monoclinic HfO2 (space group P21/c), Al on Hf's site, charge 0, spin 1/2, about C1 symmetry, nucleus: Hf with 7 O at 2.04 to 2.29 Å, 2.29 Å from the atom with the most spin | r²SCAN on HSE06 geometries (remark: a lower, rearranged state exists; the isotropic part lacks core polarization) | isotropic hyperfine coupling constant of ¹⁷⁷Hf: -14.2 MHz | dipolar ¹⁷⁷Hf hyperfine coupling constant T (A∥ = a_iso + 2T): -0.69 MHz